DFT results

Within PET-MAD-S 1.6 (machine-learned potential), Pb4MgSeS4 (space group I4/m) is found to have a volume of 25.7 Å³ per atom.
Within PET-OMat-S (machine-learned potential), a neutral As-on-In antisite (site 3 of 4) in In4Al2N5As (space group Cm) (36-atom cell, from the pure elements) is found to have a formation energy of 1.67 eV.